DFT results

α-cristobalite SiO2(101) with 4.9 single silanols per nm², N atom (in C8H23HfN4; bonded to H, N and Hf; accepting an H bond from O) of the adsorbed product of the step O-Hf(NEtMe)3* + Me2NNH2 → O-Hf(NEtMe)2(NHNMe2)* + HNEtMe (earlier: Hf(NEtMe)4 binds at O-H and loses NEtMe as HNEtMe), coverage 0.61 per nm²; r2SCAN ΔSCF on r2SCAN+rVV10 geometries (remark: its lab check passed, but had no case like this; the product may have lower forms); N 1s core-electron binding energy (CEBE) from the adsorbate-free substrate's vacuum level on a scale anchored to one measured line 403.67 eV
bare Ru(0001), N atom (in C6H6N; bonded to H and C, and to Ru of the surface) of the adsorbed product of the step aniline → NHPh* + H* (aniline dissociates at a bond to H), coverage 0.99 per nm²; RPBE ΔSCF on r2SCAN+rVV10 geometries (remark: its lab check passed, but had no case like this; the product may have lower forms); EB(N 1s) (EF = 0, calibrated to one experimental line) 397.47 eV
(010)-oriented monoclinic HfO2 between two (001)-oriented TiN electrodes with O added at an areal density of 7.5 nm⁻², mean line of the regular N atoms inside the electrode in a stack; r2SCAN ΔSCF (remark: one small model of the interface); EB(N 1s) relative to EF, calibrated to one measured peak 397.06 eV
β-Si3N4 (0001) with surface densities of 6.0 nm⁻² for NH2 and 6.0 nm⁻² for NH, surface N atom (bonded to Si, and to Mo of the adsorbate; accepting an H bond from N; level with the adsorbate-free surface's top heavy atom) beside the adsorbed product of the step N-MoF5* + NH3 → N-MoF4(NH2)* + HF (earlier: MoF6 binds at N-H and loses F as HF), adsorbed at an areal density of 0.67/nm²; r2SCAN ΔSCF on r2SCAN+rVV10 geometries (remark: its lab check passed, but had no case like this; the product may have lower forms; less sure, as electrons probably drifted into a level that the hole pulls down); N 1s core-electron binding energy (CEBE) from the adsorbate-free substrate's vacuum level on a scale anchored to one measured line 400.77 eV; N 1s relative binding energy (substrate line set to zero) 0.35 eV; final-state contribution to the N 1s core-level shift relative to the substrate peak -0.43 eV
hydroxylated α-Al2O3(0001) surface with 15.3 bridging OH groups per nm², N atom (in C6H18N3Zr; bonded to 2 C and Zr; one of 3 alike) of the adsorbed product of the step O-H* + Zr(NMe2)4 → O-Zr(NMe2)3* + HNMe2, adsorbed at an areal density of 0.73/nm²; PBEsol ΔSCF on r2SCAN+rVV10 geometries (remark: its lab check passed, but had no case like this; the product may have lower forms); N 1s core-electron binding energy (CEBE) from the adsorbate-free substrate's vacuum level on a scale anchored to one measured line 401.56 eV
Mo(110), with half a layer of O in threefold hollows (2×1), N atom (bonded to O, and to 3 Mo of the surface) of intact adsorbed NO, coverage 0.89 per nm²; r2SCAN ΔSCF on r2SCAN+rVV10 geometries (remark: a bond of the surface opens); EB(N 1s) (EF = 0, calibrated to one experimental line) 398.20 eV
pristine am-InGaZnO4 surface, N atom (bonded to 2 C, and to Zn of the surface) of intact adsorbed pyridine, adsorbed at an areal density of 0.86/nm²; PBEsol ΔSCF on r2SCAN+rVV10 geometries (remark: its lab check passed, but had no case like this; one small patch, and a learned potential made the glass); N 1s core-electron binding energy (CEBE) from the adsorbate-free substrate's vacuum level on a scale anchored to one measured line 406.04 eV
clean (100)-oriented TiN surface, N atom (bonded to 2 H and N, and to Ti of the surface; one of 2 alike) of intact adsorbed N2H4, adsorbed at an areal density of 0.86/nm²; PBEsol ΔSCF on r2SCAN+rVV10 geometries (remark: its lab check passed, but had no case like this); EB(N 1s) (EF = 0, calibrated to one experimental line) 401.51 eV; N 1s relative binding energy (substrate line set to zero) 4.07 eV
H-covered Si(100)-p(2×1) with all dimers doubly occupied (one H per dimer Si), N atom (in C10H24MoN3; bonded to C and Mo; one of 2 alike) of the adsorbed product of the step Si-H* + Mo(NtBu)2(NMe2)2 → Si-Mo(NtBu)2(NMe2)* + HNMe2, adsorbed at an areal density of 0.85/nm²; r2SCAN ΔSCF on r2SCAN+rVV10 geometries (remark: its lab check passed, but had no case like this; the product may have lower forms); N 1s core-electron binding energy (CEBE) from the adsorbate-free substrate's vacuum level on a scale anchored to one measured line 401.84 eV
amorphous HfO2 with 6.7 OH per nm², N atom (bonded to 2 C and Zr, and to Hf of the surface) of intact adsorbed Zr(NMe2)4, coverage 0.84 per nm²; HSE06 ΔSCF on r2SCAN+rVV10 geometries (remark: its lab check passed, but had no case like this; one small patch, and a learned potential made the glass; at best metastable, as a reacted form is lower; a bond of the surface opens); N 1s core-electron binding energy (CEBE) from the adsorbate-free substrate's vacuum level on a scale anchored to one measured line 402.96 eV
bare AlN(10-10), surface N atom (bonded to 3 Al, and to C of the adsorbate; level with the adsorbate-free surface's top heavy atom) beside intact adsorbed C2H4, coverage 1.08 per nm²; PBEsol ΔSCF on r2SCAN+rVV10 geometries (remark: its lab check passed, but had no case like this); N 1s core-electron binding energy (CEBE) from the adsorbate-free substrate's vacuum level on a scale anchored to one measured line 401.81 eV; N 1s relative binding energy (substrate line set to zero) 0.46 eV
pristine CoSi2(111) terminated by a complete Si–Co–Si triple layer, N atom (bonded to 2 C and Si, and to Si of the surface; one of 2 alike) of intact adsorbed SiH2(NMe2)2, adsorbed at an areal density of 0.91/nm²; r2SCAN ΔSCF on r2SCAN+rVV10 geometries (remark: its lab check passed, but had no case like this; partly dissociated, with a bond stretched by over 18%); EB(N 1s) (EF = 0, calibrated to one experimental line) 398.68 eV